monoclinic LuSbS4 [C2/c]
functional: SevenNet-0 (machine-learned potential)
remark: without LO-TO splitting
maximum zone-center phonon frequency (no LO-TO splitting): 320 cm^-1

rhombohedral FeAlB2O6 [R-3]
functional: r2SCAN+rVV10
remark: not the ground state
E_form: -2.58 eV per atom

BaCoAsO6 [P312], on the lattice of BaRhAsO6
functional: HSE06
remark: without LO-TO splitting
maximum zone-center phonon frequency (no LO-TO splitting): 706 cm^-1

orthorhombic Mo5Nb3 [Cmmm]
functional: PET-MAD-S 1.6 (machine-learned potential)
remark: without LO-TO splitting
maximum zone-center phonon frequency (no LO-TO splitting): 220 cm^-1

cubic Ag3CrS4 [P-43m], in the CrAg3Se4 lattice
functional: r2SCAN
density of states N(E) averaged over approximately E_F ± 0.2 eV: 0.619 states/eV per atom
electron spin polarization in an energy window around E_F: 47.37 %
largest local magnetic moment (spin contribution): 1.785 Bohr magnetons

orthorhombic ordered In0.25Al0.75As [Pmm2]
functional: GFN1-xTB (tight binding)
lowest ω_opt(Γ) (< 0 if imaginary): -40.82 cm^-1

AlBN2 [Cm]
functional: rev-vdW-DF2
theoretical electronic band gap: 2.96 eV

VAu [P2/m]
functional: HSE06
shear modulus (VRH average): 69.41 GPa
Hill Young's modulus E_H: 185.8 GPa
VRH Poisson's ratio: 0.339
polycrystalline P-wave velocity: 4.557 km/s
S-wave velocity of the polycrystalline material: 2.252 km/s
Debye temperature (elastic): 304.9 K

PbZn3SSe3 [Cm], on the lattice of HgZn3SSe3
functional: r2SCAN50+SOC
theoretical electronic band gap: 3.14 eV

orthorhombic ordered Ga0.2Al0.8N [Imm2]
functional: r2SCANh
theoretical minimum direct band gap: 4.472 eV

orthorhombic MoTa2B4 [Immm]
functional: HSE06
volume: 10.0 Å^3/atom

tetragonal CsSnCl3 (caesium tin chloride) [I4/mcm]
functional: MACE-MPA-0 (machine-learned potential)
E_form: -1.57 eV per atom

Na4AuI2Cl [P2/m]
functional: MACE-MPA-0+D3(BJ) (machine-learned potential)
volume: 28.1 Å^3/atom

orthorhombic ordered Sn0.1Si0.9 [Imm2]
functional: HSE06
remark: doubtful
theoretical minimum direct band gap: 0.867 eV

monoclinic TlCaSbBr2Cl4 [C2], uniaxially strained by -1.5% along [001]
functional: PBEsol
lowest ω_opt(Γ) (< 0 if imaginary): 22.11 cm^-1
orientationally averaged electronic relative permittivity ε_r,∞: 3.902
mean long-wavelength refractive index: 1.975

rhombohedral AlIn3Mg2O8 [R-3m], in the Cd2In3AlO8 lattice
functional: PBE0
theoretical minimum direct band gap: 3.981 eV

InGa7Se6S2 [P3m1], at 1.5 GPa
functional: HSE06+D3(BJ)
theoretical minimum direct band gap: 1.790 eV

orthorhombic Cu5Co [Cmmm]
functional: r2SCAN
lowest ω_opt(Γ) (< 0 if imaginary): 158.3 cm^-1

monoclinic Bi2Al2In3 [C2/m], in the In3Ga2Bi2 lattice
functional: PBEsol
avg. NN distance r_NN: 2.792 Å
mean bond length between the Al site and its 6 nearest neighbours: 2.825 Å

ScCu5 [P6/mmm]
functional: SevenNet-0 (machine-learned potential)
bulk elastic modulus: 108 GPa

MgGaN [P4/nmm]
functional: LDA
density of states N(E) averaged over approximately E_F ± 0.4 eV: 0.074 states/eV per atom

In5P4Sb [I-4m2], -2% biaxial strain in the (001) plane
functional: HSE12
theoretical minimum direct band gap: 0.954 eV

orthorhombic AlAg2Na2 [Immm]
functional: HSE06
bulk elastic modulus: 29 GPa

orthorhombic HgMg3S2Se2 [Pmm2]
functional: BLYP
volume: 26.9 Å^3/atom